r2SCAN gives an O atom (bonded to 2 In and 1 Ga; 2.69 Å from the defect) at an O vacancy holding one H (charge +1; as H on metal; the missing O was bonded to 1 In, 1 Ga and 2 Zn; nearest metals Ga at 1.9 Å, Zn at 2.0 Å, In at 2.3 Å, Zn at 2.6 Å and Ga at 3.5 Å) in reduced-density amorphous InGaZnO4 (ρ = 5.53 g cm⁻³) (remark: such values missed their lab check; a learned potential made the glass) a quadrupole coupling C_Q of ¹⁷O of 4.57 MHz and a field-gradient asymmetry η of 0.52.